{"formula": "HfZrO4", "sg": "Pc", "case": "C on O's site next to Sr on Hf's site, polar orthorhombic phase, Hf and Zr in alternate (001) planes, charge +1, spin 1/2, on the O site with 2 Hf and 2 Zr at a mean 2.19 Å, about C1 symmetry, nucleus: Zr with 6 O at 2.03 to 2.31 Å and 1 C at 2.28 Å, 2.28 Å from the atom with the most spin", "xc": "PBEsol on HSE06 geometries", "remark": "this charge is never the stable one; the isotropic part is numerically unsure by about 3 MHz; the isotropic part lacks core polarization", "⁹¹Zr Fermi contact term A_iso [MHz]": -16.1}